{"formula": "S2Br2", "sg": "Aea2", "xc": "r2SCAN+rVV10", "maximum eigenvalue of the hole effective-mass tensor [m₀]": 16.64, "separation ΔE between the top valence band and the next lower band at the hole band edge [eV]": 0.08, "minimum CB to CB+1 separation ΔE_min around the CBM [eV]": 0.00, "minimum splitting between the top two valence bands near the VBM [eV]": 0.00, "averaged effective mass of the heavier carrier type (electron or hole) [m₀]": 3.46, "heavier-to-lighter carrier mean effective mass ratio": 2.56}
{"formula": "Mn3As2", "sg": "P2_1/m", "xc": "r2SCAN+rVV10", "maximum eigenvalue of the hole effective-mass tensor [m₀]": 3.43, "separation ΔE between the top valence band and the next lower band at the hole band edge [eV]": 0.56, "minimum CB to CB+1 separation ΔE_min around the CBM [eV]": 0.04, "minimum splitting between the top two valence bands near the VBM [eV]": 0.27}
{"formula": "Cs2TlSbBr6", "sg": "Fm-3m", "xc": "r2SCAN", "maximum eigenvalue of the hole effective-mass tensor [m₀]": 0.17, "separation ΔE between the top valence band and the next lower band at the hole band edge [eV]": 2.03, "averaged effective mass of the heavier carrier type (electron or hole) [m₀]": 0.31}
{"formula": "CdI2-type SiS2", "sg": "P-3m1", "xc": "r2SCAN+rVV10", "maximum eigenvalue of the hole effective-mass tensor [m₀]": 4.40, "separation ΔE between the top valence band and the next lower band at the hole band edge [eV]": 0.22, "minimum CB to CB+1 separation ΔE_min around the CBM [eV]": 3.51, "minimum splitting between the top two valence bands near the VBM [eV]": 0.10}
{"formula": "AsP", "sg": "Cmc2_1", "xc": "r2SCAN", "maximum eigenvalue of the hole effective-mass tensor [m₀]": 1.30, "separation ΔE between the top valence band and the next lower band at the hole band edge [eV]": 1.81, "minimum CB to CB+1 separation ΔE_min around the CBM [eV]": 1.26, "minimum splitting between the top two valence bands near the VBM [eV]": 1.50, "in-plane m*h,min (r²SCAN) [m₀]": 0.28, "r2SCAN in-plane hole effective mass anisotropy ratio (max/min)": 4.7}
{"formula": "Pb2OClF", "sg": "Cmme", "xc": "r2SCAN", "maximum eigenvalue of the hole effective-mass tensor [m₀]": 3.039, "separation ΔE between the top valence band and the next lower band at the hole band edge [eV]": 0.22, "averaged effective mass of the heavier carrier type (electron or hole) [m₀]": 2.15, "heavier-to-lighter carrier mean effective mass ratio": 5.52}
{"formula": "brannerite-type ThTi2O6", "xc": "r2SCAN+rVV10", "maximum eigenvalue of the hole effective-mass tensor [m₀]": 3.77, "separation ΔE between the top valence band and the next lower band at the hole band edge [eV]": 0.48, "minimum CB to CB+1 separation ΔE_min around the CBM [eV]": 0.27, "minimum splitting between the top two valence bands near the VBM [eV]": 0.18}
{"formula": "TaSe2Cl2", "sg": "C2/m", "xc": "r2SCAN+rVV10", "maximum eigenvalue of the hole effective-mass tensor [m₀]": 6.35, "separation ΔE between the top valence band and the next lower band at the hole band edge [eV]": 1.33, "minimum CB to CB+1 separation ΔE_min around the CBM [eV]": 1.43, "minimum splitting between the top two valence bands near the VBM [eV]": 1.13, "electron effective mass along the lightest in-plane direction [m₀]": 0.30, "conduction-band effective mass ratio in the layer plane (heaviest to lightest direction)": 43.7}
{"formula": "beta-InSe", "xc": "r2SCAN+rVV10", "maximum eigenvalue of the hole effective-mass tensor [m₀]": 1.74, "separation ΔE between the top valence band and the next lower band at the hole band edge [eV]": 1.17, "minimum CB to CB+1 separation ΔE_min around the CBM [eV]": 1.03, "minimum splitting between the top two valence bands near the VBM [eV]": 0.99, "magnitude of the exchange splitting of the conduction band edge [eV]": 0.00, "abs(Ev↑ − Ev↓) [eV]": 0.00, "experiment": "InSe (hexagonal): hole mass = 0.5 m_e (in the basal plane)"}
{"formula": "Nb2O3Br4", "sg": "C2", "xc": "r2SCAN+rVV10", "remark": "or more", "maximum eigenvalue of the hole effective-mass tensor [m₀]": 50}
{"formula": "NaScIn2Cl6", "sg": "Fm-3m", "xc": "r2SCAN+rVV10", "maximum eigenvalue of the hole effective-mass tensor [m₀]": 1.00, "separation ΔE between the top valence band and the next lower band at the hole band edge [eV]": 0.47, "minimum CB to CB+1 separation ΔE_min around the CBM [eV]": 0.00, "minimum splitting between the top two valence bands near the VBM [eV]": 0.22, "magnitude of the exchange splitting of the conduction band edge [eV]": 0.00, "abs(Ev↑ − Ev↓) [eV]": 0.00}
{"formula": "AlS", "sg": "P-3m1", "xc": "r2SCAN+rVV10", "maximum eigenvalue of the hole effective-mass tensor [m₀]": 5.62, "separation ΔE between the top valence band and the next lower band at the hole band edge [eV]": 1.86, "minimum CB to CB+1 separation ΔE_min around the CBM [eV]": 1.34, "minimum splitting between the top two valence bands near the VBM [eV]": 1.76}
{"formula": "NbSe2Cl2", "sg": "C2/m", "xc": "r2SCAN+rVV10", "maximum eigenvalue of the hole effective-mass tensor [m₀]": 6.52, "separation ΔE between the top valence band and the next lower band at the hole band edge [eV]": 1.11, "minimum CB to CB+1 separation ΔE_min around the CBM [eV]": 0.87, "minimum splitting between the top two valence bands near the VBM [eV]": 0.89, "electron effective mass along the lightest in-plane direction [m₀]": 0.36, "conduction-band effective mass ratio in the layer plane (heaviest to lightest direction)": 41.4}
{"formula": "Ba2H2BrF", "sg": "P3m1", "xc": "r2SCAN+rVV10", "maximum eigenvalue of the hole effective-mass tensor [m₀]": 28.97, "separation ΔE between the top valence band and the next lower band at the hole band edge [eV]": 2.48, "minimum CB to CB+1 separation ΔE_min around the CBM [eV]": 0.34, "minimum splitting between the top two valence bands near the VBM [eV]": 1.85, "averaged effective mass of the heavier carrier type (electron or hole) [m₀]": 1.30, "heavier-to-lighter carrier mean effective mass ratio": 1.30}
{"formula": "AlAsSe3", "sg": "Cmc2_1", "xc": "r2SCAN+rVV10", "maximum eigenvalue of the hole effective-mass tensor [m₀]": 3.28, "separation ΔE between the top valence band and the next lower band at the hole band edge [eV]": 0.78, "minimum CB to CB+1 separation ΔE_min around the CBM [eV]": 0.04, "minimum splitting between the top two valence bands near the VBM [eV]": 0.45, "magnitude of the exchange splitting of the conduction band edge [eV]": 0.00, "abs(Ev↑ − Ev↓) [eV]": 0.00}
{"formula": "CsCl-type CsH", "sg": "Pm-3m", "xc": "r2SCAN", "maximum eigenvalue of the hole effective-mass tensor [m₀]": 0.58, "density of states effective mass of holes mdh [m₀]": 0.55, "separation ΔE between the top valence band and the next lower band at the hole band edge [eV]": 3.00, "minimum splitting between the top two valence bands near the VBM [eV]": 3.00, "heavier-to-lighter carrier mean effective mass ratio": 1.05, "averaged effective mass of the heavier carrier type (electron or hole) [m₀]": 0.58}
{"formula": "MgZrN2", "sg": "P-6m2", "xc": "r2SCAN+rVV10", "maximum eigenvalue of the hole effective-mass tensor [m₀]": 1.44, "separation ΔE between the top valence band and the next lower band at the hole band edge [eV]": 1.15, "minimum CB to CB+1 separation ΔE_min around the CBM [eV]": 0.43, "minimum splitting between the top two valence bands near the VBM [eV]": 1.08, "limited electron DOS mass [m₀]": 1.69}
{"formula": "BaBiBS4", "sg": "C2/m", "xc": "r2SCAN", "maximum eigenvalue of the hole effective-mass tensor [m₀]": 8.16, "separation ΔE between the top valence band and the next lower band at the hole band edge [eV]": 0.39, "minimum direct CB1–CB2 splitting near the CBM [eV]": 0.07, "minimum splitting between the top two valence bands near the VBM [eV]": 0.19}
{"formula": "TlBa2BiS4", "sg": "Cm", "xc": "r2SCAN+rVV10", "maximum eigenvalue of the hole effective-mass tensor [m₀]": 0.41, "separation ΔE between the top valence band and the next lower band at the hole band edge [eV]": 0.98, "minimum CB to CB+1 separation ΔE_min around the CBM [eV]": 0.48, "minimum splitting between the top two valence bands near the VBM [eV]": 0.88, "averaged effective mass of the heavier carrier type (electron or hole) [m₀]": 0.35}
{"formula": "ScSI", "sg": "Pmmn", "xc": "r2SCAN+rVV10", "maximum eigenvalue of the hole effective-mass tensor [m₀]": 1.29, "density of states effective mass of holes mdh [m₀]": 0.63, "separation ΔE between the top valence band and the next lower band at the hole band edge [eV]": 0.34, "minimum splitting between the top two valence bands near the VBM [eV]": 0.27, "conduction-band effective mass ratio in the layer plane (heaviest to lightest direction)": 3.8, "electron effective mass along the lightest in-plane direction [m₀]": 0.97}
{"formula": "Ga3SbSe2Br2", "sg": "Imm2", "xc": "a calculation of effective masses (r2SCAN on HSE06+D3's structure, without spin-orbit coupling)", "remark": "or more", "maximum eigenvalue of the hole effective-mass tensor [m₀]": 50}
{"formula": "AgSeF5", "sg": "Fmm2", "xc": "r2SCAN", "maximum eigenvalue of the hole effective-mass tensor [m₀]": 18.22, "separation ΔE between the top valence band and the next lower band at the hole band edge [eV]": 0.15, "minimum CB to CB+1 separation ΔE_min around the CBM [eV]": 1.65, "minimum splitting between the top two valence bands near the VBM [eV]": 0.06, "average in-plane hole effective mass (r2SCAN) [m₀]": 1.66}
{"formula": "LiScPdSn", "sg": "F-43m", "xc": "r2SCAN+rVV10", "maximum eigenvalue of the hole effective-mass tensor [m₀]": 0.37, "separation ΔE between the top valence band and the next lower band at the hole band edge [eV]": 0.92, "minimum CB to CB+1 separation ΔE_min around the CBM [eV]": 1.08, "minimum splitting between the top two valence bands near the VBM [eV]": 0.24, "conduction-band complexity factor": 11.8}
{"formula": "LiZn2BO4", "sg": "Pnma", "xc": "r2SCAN", "maximum eigenvalue of the hole effective-mass tensor [m₀]": 3.97, "separation ΔE between the top valence band and the next lower band at the hole band edge [eV]": 0.05, "minimum CB to CB+1 separation ΔE_min around the CBM [eV]": 1.51, "minimum splitting between the top two valence bands near the VBM [eV]": 0.00, "magnitude of the exchange splitting of the conduction band edge [eV]": 0.00, "abs(Ev↑ − Ev↓) [eV]": 0.00}